| Formula | System | Functional | Remark | Quadrupole coupling constant C_Q of ¹¹⁵In [MHz] | Quadrupole asymmetry parameter η |
|---|---|---|---|---|---|
| In-Zn-O in the amorphous phase (In:Zn at. ratio 1:3) | In atom (with a share of the trapped electrons; neighbours O at 2.10, 2.17, 2.19 and 2.23 Å; nearest metal In at 2.88 Å; 3.65 Å from the defect) at interstitial H (charge -1; as a hydroxyl; nearest metals Zn at 2.3 Å, Zn at 2.3 Å, Zn at 2.4 Å, Zn at 2.5 Å and Zn at 2.7 Å) | LAK on r2SCAN geometries | such values missed their lab check, which had only other elements; a learned potential made the glass; it may ionize in a larger cell; metals trap two of the electrons, and in HSE06 such forms are almost never as stable as charge +1; includes a lasting rearrangement of the glass | 167 | 0.79 |